First-principles data

1. tetragonal ordered Ge₀.₅Si₂.₅N₄ (space group I4̄, tetragonal), neutral nitrogen monovacancy (next to 1 Ge and 2 Si), 28-atom cell: PBEsol+D3(BJ) total magnetic moment per cell 1 Bohr magnetons, maximum site-projected spin moment 0.314 Bohr magnetons
2. tetragonal In₂Ba₃O₅F₂ (space group I4/mmm, tetragonal), titanium-for-indium substitution, 1 in 4: r2SCAN (remark: doubtful: the moment doesn't fit the electron count, so bands are partly filled on this k-mesh) total magnetic moment per cell 0.638 Bohr magnetons, maximum site-projected spin moment 0.193 Bohr magnetons
3. rhombohedral cadmium hafnate (space group R3c, rhombohedral), indium-for-hafnium substitution, 1 in 6: PBEsol (remark: doubtful) total magnetic moment per cell 0.195 Bohr magnetons, maximum site-projected spin moment 0.039 Bohr magnetons
4. pyrite FeS2 (space group Pa-3), neutral Fe vacancy, 24-atom cell: PBE total magnetic moment per cell 2 Bohr magnetons, maximum site-projected spin moment 0.299 Bohr magnetons
5. orthorhombic iron(III) antimonate (space group Cmmm, orthorhombic), neutral iron monovacancy, 24-atom cell: PBEsol (remark: doubtful: the moment doesn't fit the electron count, so bands are partly filled on this k-mesh) total magnetic moment per cell 3.778 Bohr magnetons, maximum site-projected spin moment 2.307 Bohr magnetons
6. In2AlAs3 (space group P3m1), neutral As vacancy (next to 4 In), 24-atom cell: PW91 (remark: doubtful: the moment doesn't fit the electron count, so bands are partly filled on this k-mesh) total magnetic moment per cell 0.776 Bohr magnetons, maximum site-projected spin moment 0.056 Bohr magnetons
7. orthorhombic ordered Mg₀.₃₇₅Zn₀.₆₂₅O (space group Amm2, orthorhombic), nickel-for-zinc substitution (site 1 of 3), 10% Ni: LDA total magnetic moment per cell 2.066 Bohr magnetons, maximum site-projected spin moment 1.482 Bohr magnetons
8. cubic germanium(IV) nitride (space group I4̄3d, cubic), carbon-for-nitrogen substitution, 12.5% C: vdW-DF-C09 (remark: doubtful) total magnetic moment per cell 0.000 Bohr magnetons, maximum site-projected spin moment 0.000 Bohr magnetons
9. ScInGa2O6 (space group R3), Sn substituting for Ga (site 2 of 2), 25% Sn: r2SCAN (remark: doubtful) total magnetic moment per cell 0.080 Bohr magnetons, maximum site-projected spin moment 0.024 Bohr magnetons
10. rhombohedral Al₅ScN₆ (space group R3, rhombohedral), sulfur-for-nitrogen substitution (site 4 of 4), 1 in 12: PBE (remark: doubtful: the moment doesn't fit the electron count, so bands are partly filled on this k-mesh) total magnetic moment per cell 0.844 Bohr magnetons, maximum site-projected spin moment 0.190 Bohr magnetons
11. rhombohedral BiNbLi₂O₆ (space group R3, rhombohedral), hafnium-for-niobium substitution, 1 in 4: WC total magnetic moment per cell 0.988 Bohr magnetons, maximum site-projected spin moment 0.115 Bohr magnetons
12. cubic ordered Ge₀.₅Sn₂.₅N₄ (space group F4̄3m, cubic), neutral nitrogen monovacancy (next to 1 Ge and 3 Sn), 28-atom cell: PBE (remark: doubtful) total magnetic moment per cell 0.435 Bohr magnetons, maximum site-projected spin moment 0.102 Bohr magnetons
13. tetragonal AlNi₂O₄ (space group I4₁/amd, tetragonal), cobalt-for-nickel substitution, 1 in 8: HSE06 (remark: not the ground state) total magnetic moment per cell 0.984 Bohr magnetons, maximum site-projected spin moment 1.718 Bohr magnetons
14. aluminum nitride, neutral nitrogen monovacancy in a sheet, 32-atom cell: r2SCAN total magnetic moment per cell 1 Bohr magnetons, maximum site-projected spin moment 0.010 Bohr magnetons
15. trigonal ordered MoS₁.₂₅Se₀.₇₅ (space group P3m1, trigonal), antimony-for-sulfur substitution (site 5 of 5), 1 in 15: PBE (remark: doubtful: the moment doesn't fit the electron count, so bands are partly filled on this k-mesh) total magnetic moment per cell 0.691 Bohr magnetons, maximum site-projected spin moment 0.168 Bohr magnetons
16. w-BN (space group P63mc), neutral N interstitial, 36-atom cell: WC total magnetic moment per cell 1 Bohr magnetons, maximum site-projected spin moment 0.223 Bohr magnetons
17. monoclinic ordered Hf₀.₇₅Ti₀.₂₅S₂ (space group P2/m, monoclinic), neutral sulfur monovacancy (site 1 of 3), 24-atom cell: r²SCAN+D3(BJ) total magnetic moment per cell 2.002 Bohr magnetons, maximum site-projected spin moment 0.697 Bohr magnetons
18. trigonal ordered In₀.₇₅Al₀.₂₅N (space group P3m1, trigonal), neutral nitrogen self-interstitial, 32-atom cell: PBE total magnetic moment per cell 1.062 Bohr magnetons, maximum site-projected spin moment 0.206 Bohr magnetons
19. tetragonal ordered Mg₀.₅Cd₀.₂₅Zn₀.₂₅O (space group P4mm, tetragonal), copper-for-zinc substitution, 1 in 4: vdW-DF2 total magnetic moment per cell 1 Bohr magnetons, maximum site-projected spin moment 0.510 Bohr magnetons
20. InBi₂SbTe₆, lead-for-bismuth substitution (site 1 of 2) in a sheet, 1 in 4: PBE (remark: doubtful: the moment doesn't fit the electron count, so bands are partly filled on this k-mesh) total magnetic moment per cell 0.778 Bohr magnetons, maximum site-projected spin moment 0.119 Bohr magnetons
21. HfZrGe2O8 (space group I-4), Ga substituting for Ge (site 2 of 2), 12.5% Ga: r2SCAN total magnetic moment per cell 0.999 Bohr magnetons, maximum site-projected spin moment 0.101 Bohr magnetons
22. rhombohedral yttrium(III) oxide (space group R3̄c, rhombohedral), neutral lithium interstitial, 30-atom cell: r²SCAN+D3(BJ) total magnetic moment per cell 1 Bohr magnetons, maximum site-projected spin moment 0.078 Bohr magnetons
23. trigonal Ga₂InSc₃N₆ (space group P3m1, trigonal), neutral gallium monovacancy (site 1 of 2), 48-atom cell: r2SCAN (remark: doubtful: the moment doesn't fit the electron count, so bands are partly filled on this k-mesh) total magnetic moment per cell 2.375 Bohr magnetons, maximum site-projected spin moment 0.500 Bohr magnetons
24. cubic tungstic oxide, neutral copper interstitial, 32-atom cell: r2SCAN (remark: doubtful) total magnetic moment per cell 0.332 Bohr magnetons, maximum site-projected spin moment 0.068 Bohr magnetons
25. orthorhombic TiP₂S₆ (space group Fdd2, orthorhombic), neutral phosphorus on the sulfur site (site 2 of 3), 36-atom cell: PBE total magnetic moment per cell 1 Bohr magnetons, maximum site-projected spin moment 0.577 Bohr magnetons
26. TaRuSb (space group F-43m), neutral Ta interstitial, 24-atom cell: PBEsol (remark: doubtful: the moment doesn't fit the electron count, so bands are partly filled on this k-mesh) total magnetic moment per cell 1.221 Bohr magnetons, maximum site-projected spin moment 0.439 Bohr magnetons
27. cubic ordered CaTe₀.₇₅Se₀.₂₅ (space group Pm3̄m, cubic), bismuth-for-calcium substitution (next to 2 Se and 4 Te), 25% Bi: PBEsol (remark: doubtful) total magnetic moment per cell 0.230 Bohr magnetons, maximum site-projected spin moment 0.070 Bohr magnetons
28. trigonal ordered WS₀.₅Se₀.₅Te (space group P3m1, trigonal), arsenic-for-sulfur substitution, 1 in 4: PBEsol (remark: doubtful) total magnetic moment per cell 0.465 Bohr magnetons, maximum site-projected spin moment 0.116 Bohr magnetons
29. trigonal ordered W₀.₇₅Mo₀.₂₅STe (space group P3m1, trigonal), neutral sulfur on the tungsten site (site 2 of 3), 36-atom cell: PBE+D3(BJ) (remark: doubtful) total magnetic moment per cell 0.291 Bohr magnetons, maximum site-projected spin moment 0.075 Bohr magnetons
30. hexagonal tin carbide (space group P6₃mc, hexagonal), neutral tin monovacancy (site 1 of 2), 32-atom cell: r2SCAN total magnetic moment per cell 2.001 Bohr magnetons, maximum site-projected spin moment 0.412 Bohr magnetons
31. chalcopyrite silver aluminum diselenide (space group I4̄2d, tetragonal), mercury-for-aluminum substitution, 1 in 8: PBE (remark: doubtful) total magnetic moment per cell 0.417 Bohr magnetons, maximum site-projected spin moment 0.029 Bohr magnetons
32. Al5P4As (space group Cm), neutral P vacancy (site 1 of 2), 30-atom cell: r2SCAN total magnetic moment per cell 0.998 Bohr magnetons, maximum site-projected spin moment 0.062 Bohr magnetons